First-principles data

HSE06 on r2SCAN geometries predicts that an O atom (bonded to 2 Ga and 1 Zn; 3.34 Å from the defect) at an O vacancy (charge 0; the missing O was bonded to 2 Ga and 1 Zn; nearest metals Ga at 1.4 Å, Ga at 1.6 Å, Zn at 2.2 Å, Ga at 3.3 Å and In at 3.3 Å) in a-InGaZnO4 at a low density of 5.24 g/cm³ (remark: such values missed their lab check; a learned potential made the glass) has a ¹⁷O quadrupole coupling constant (C_Q) of 4.00 MHz.